Calculated properties

Crystal & Symmetry & System & Functional & Remark & Result & lab value \\
\hline
ZrTiSiGe & Pmm2 & - & LAK & - & average DOS within approximately ±0.2 eV of the Fermi level 0.356 states/eV per atom & - \\
Ga$_4$N & Pm-3m & at the lattice parameters of Fe$_4$N & r2SCAN & - & average DOS within approximately ±0.2 eV of the Fermi level 0.352 states/eV per atom & - \\
Hf$_2$CS MAX phase & P6$_3$/mmc & - & PBEsol & doubtful & average DOS within approximately ±0.2 eV of the Fermi level 0.181 states/eV per atom & - \\
ZrCl & - & ultrathin sheet, under an in-plane biaxial strain of +1.6% & r2SCAN & doubtful & average DOS within approximately ±0.2 eV of the Fermi level 0.167 states/eV per atom & - \\
Ti$_4$AlSi$_3$ & Pm & -0.8% biaxial strain parallel to (010) & PBEsol & - & average DOS within approximately ±0.2 eV of the Fermi level 0.518 states/eV per atom; E(ε) − E(0) 1.669 meV per atom; ⟨σ$_∥$⟩ (tension positive) -2.065 GPa & - \\
ZnFeSe2 & P-4m2 & - & LDA & not the ground state & average DOS within approximately ±0.2 eV of the Fermi level 1.007 states/eV per atom; average Fermi velocity 1.306 10⁵ m/s; degree of spin polarisation around E$_F$ -71.86 %; largest local magnetic moment (spin contribution) 3.072 μB & - \\
PtCu$_2$Al$_3$ & P4/mmm & - & PBEsol & - & average DOS within approximately ±0.2 eV of the Fermi level 0.265 states/eV per atom & - \\
Ru$_3$Pt & P-6m2 & -1.5% biaxial strain parallel to (0001) & PBE & - & average DOS within approximately ±0.2 eV of the Fermi level 1.026 states/eV per atom & - \\
Hg2AsCl & R3m & - & revPBE & - & average DOS within approximately ±0.2 eV of the Fermi level 0.160 states/eV per atom & - \\
HfZrWN$_3$ & P3m1 & - & PBE & - & average DOS within approximately ±0.2 eV of the Fermi level 0.443 states/eV per atom & - \\
K & Im-3m & - & PBEsol & - & average DOS within approximately ±0.2 eV of the Fermi level 0.747 states/eV per atom; average Fermi velocity 8.191 10⁵ m/s; arithmetic mean of the Voigt and Reuss shear moduli 1.29 GPa; VRH Young's modulus 3.47 GPa; elastic modulus C$_{11}$ 4.16 GPa; elastic modulus C$_{12}$ 3.45 GPa & shear modulus = 1.3 GPa (bcc), Young's modulus = 3.6 GPa (bcc), C11 = 3.715 GPa (single crystal), C12 = 3.1 GPa (cubic, single crystal, 298 K, adiabatic) \\
Fe$_2$CoNi$_5$ & P4/mmm & - & PBEsol & - & average DOS within approximately ±0.2 eV of the Fermi level 0.623 states/eV per atom; degree of spin polarisation around E$_F$ -53.24 %; largest local magnetic moment (spin contribution) 2.798 μB & - \\
BaSrIrO$_4$ & I4mm & +2.4% biaxial strain parallel to (001) & PBEsol & - & average DOS within approximately ±0.2 eV of the Fermi level 0.578 states/eV per atom; E(ε) − E(0) 15.62 meV per atom; ⟨σ$_∥$⟩ (tension positive) 6.880 GPa & - \\
NbBiCl & R3m & - & LAK & doubtful & average DOS within approximately ±0.2 eV of the Fermi level 0.460 states/eV per atom & - \\
WVC$_2$ & Pmm2 & - & r2SCAN & - & average DOS within approximately ±0.2 eV of the Fermi level 0.733 states/eV per atom; average Fermi velocity 2.906 10⁵ m/s & - \\
Ta$_2$NbCN$_2$ & Pm & - & PBEsol & - & average DOS within approximately ±0.2 eV of the Fermi level 0.223 states/eV per atom & - \\
CaMnFeP$_2$ & I-4m2 & +2% biaxial strain parallel to (001) & PBEsol & - & average DOS within approximately ±0.2 eV of the Fermi level 0.799 states/eV per atom; E(ε) − E(0) 9.975 meV per atom; ⟨σ$_∥$⟩ (tension positive) 5.684 GPa & - \\
TaGeSi & I4mm & at the lattice parameters of WGeSi & PBE & - & average DOS within approximately ±0.2 eV of the Fermi level 0.270 states/eV per atom; average Fermi velocity 7.860 10⁵ m/s & - \\
Sr2TiTaO6 & P4/mmm & +3% shear strain between [110] and [001] & PBEsol & - & average DOS within approximately ±0.2 eV of the Fermi level 0.200 states/eV per atom; E(ε) − E(0) 2.927 meV per atom; shearing stress (τ) 2.523 GPa & - \\
TiN & P6$_3$/mmc & - & PBEsol & - & average DOS within approximately ±0.2 eV of the Fermi level 0.565 states/eV per atom & - \\
MgAl2O4 & I4/mmm & - & PBEsol & - & average DOS within approximately ±0.2 eV of the Fermi level 0.073 states/eV per atom & - \\
NiPdGe$_2$ & P2$_1$/m & - & PBEsol & - & average DOS within approximately ±0.2 eV of the Fermi level 0.338 states/eV per atom & - \\
MnPTe$_3$ & - & ultrathin sheet, under an in-plane biaxial strain of -1.5% & LDA & - & average DOS within approximately ±0.2 eV of the Fermi level 0.855 states/eV per atom; degree of spin polarisation around E$_F$ -55.48 %; largest local magnetic moment (spin contribution) 1.579 μB; mean in-plane 2D stress (positive = tensile) -1.339 N/m & - \\
NaRhGe3 & I4mm & - & LAK & - & average DOS within approximately ±0.2 eV of the Fermi level 0.416 states/eV per atom & - \\
Ti$_2$CN & Pmm2 & +1.6% [010] uniaxial strain, lateral dimensions fixed & PBE & - & average DOS within approximately ±0.2 eV of the Fermi level 0.743 states/eV per atom; average Fermi velocity 2.245 10⁵ m/s; E(ε) − E(0) 3.565 meV per atom; σ$_{uniaxial}$ (tensile > 0) 6.619 GPa & - \\
VTaC$_2$ & P4/mmm & - & r2SCAN+rVV10 & - & average DOS within approximately ±0.2 eV of the Fermi level 0.479 states/eV per atom; average Fermi velocity 5.449 10⁵ m/s & - \\
breithauptite (NiSb) & P63/mmc & - & PBEsol & - & average DOS within approximately ±0.2 eV of the Fermi level 0.513 states/eV per atom; average Fermi velocity 6.595 10⁵ m/s; direction-averaged Drude plasma frequency 6.374 eV; ab-plane unscreened plasma frequency 6.567 eV; Drude plasma frequency for light polarized along c 5.968 eV; orientationally averaged ρλ figure of merit 9.739 10⁻¹⁶ Ω m² & - \\
TaWRu$_2$ & Pmmm & at p = 10 GPa & LDA & - & average DOS within approximately ±0.2 eV of the Fermi level 0.974 states/eV per atom; average Fermi velocity 4.590 10⁵ m/s & - \\
NiAl & R-3m & +1.5% biaxial strain parallel to (0001) & PBEsol & - & average DOS within approximately ±0.2 eV of the Fermi level 0.386 states/eV per atom; average Fermi velocity 6.590 10⁵ m/s; E(ε) − E(0) 4.671 meV per atom; ⟨σ$_∥$⟩ (tension positive) 4.147 GPa & - \\
TaSTe & - & sheet, +1% biaxial strain in its plane & PBE & - & average DOS within approximately ±0.2 eV of the Fermi level 0.771 states/eV per atom; E(ε) − E(0) 1.831 meV per atom; mean in-plane 2D stress (positive = tensile) 0.901 N/m & - \\
Ta$_2$WMo$_2$ & Fmmm & uniaxially strained by +1.6% along [001] & LDA (VWN) & - & average DOS within approximately ±0.2 eV of the Fermi level 0.547 states/eV per atom & - \\
LaAgPb$_5$ & P4/mmm & +1.5% biaxial strain parallel to (001) & PBE & - & average DOS within approximately ±0.2 eV of the Fermi level 0.466 states/eV per atom; ⟨σ$_∥$⟩ (tension positive) 0.451 GPa & - \\